DFT results

| Formula | System | Functional | Remark | Quadrupole coupling C_Q of ⁶⁷Zn [MHz] |
|---|---|---|---|---|
| amorphous gallium-zinc oxide (1:2 Ga:Zn) | Zn atom (bonded to 4 O; 3.89 Å from the defect) at an O vacancy (charge +2; the missing O was bonded to 1 Ga and 2 Zn; nearest metals Zn at 2.1 Å, Zn at 2.1 Å, Ga at 2.5 Å, Zn at 2.9 Å and Zn at 3.3 Å) | HSE06 on r²SCAN geometries | such values missed their lab check; a learned potential made the glass; includes a lasting rearrangement of the glass | -26.8 |
| amorphous In-Zn oxide (In:Zn = 1:2) | Zn atom (bonded to 3 O; to 4 O without the defect; 3.69 Å from the defect) at an O vacancy holding one H (charge -1; as H on metal; the missing O was bonded to 4 Zn; nearest metals Zn at 1.7 Å, Zn at 1.8 Å, Zn at 2.3 Å, Zn at 3.2 Å and Zn at 3.4 Å) | LAK on r²SCAN geometries | such values missed their lab check; a learned potential made the glass; it may ionize in a larger cell; metals trap two of the electrons, and in HSE06 such forms are almost never as stable as charge +1; includes a lasting rearrangement of the glass | 45.4 |